Computed values

formula	system	method	remark	result
bare GaN(10-10)	surface Ga atom (bonded to 3 N, and to Cl of the adsorbate; 0.2 Å below the adsorbate-free surface's top heavy atom; one of 3 alike) beside reacted Si2Cl6 (split into Cl4Si2 (on Ga and N) and 2 × Cl (on Ga)), coverage 1.01 per nm²	r²SCAN ΔSCF on r²SCAN+rVV10 geometries	its lab check passed, but had no case like this; other products may be lower	core-level Ga 2p3/2 binding-energy shift (relative to the substrate's own line) 0.46 eV; initial-state part of the Ga 2p3/2 shift (relative to the substrate's own line) 0.42 eV; final-state (screening) part of the Ga 2p3/2 shift (relative to the substrate's own line) 0.04 eV
clean (010) surface of β-Ga<sub>2</sub>O<sub>3</sub>	surface Ga atom (bonded to 3 O, and to Cl of the adsorbate; 0.1 Å below the adsorbate-free surface's top heavy atom; one of 2 alike) beside reacted MoO2Cl2 (split into ClMoO2 (on Ga and O) and Cl (on Ga)), 0.73 nm⁻² coverage	HSE06 ΔSCF on r²SCAN+rVV10 geometries	its lab check passed, but had no case like this; the surface is metastable, as it has a lower form; other products may be lower	core-level Ga 2p3/2 binding-energy shift (relative to the substrate's own line) 0.66 eV